MnTiO$_2$Br$_2$ [Pmm2], -1% biaxial strain in the (001) plane
functional: rev-vdW-DF2
atomic volume: 18.4 A^3/atom

VSSe [P3m1], +1% biaxial strain in the (0001) plane
functional: PBE+D3(BJ)
theoretical electronic band gap: 0.00 eV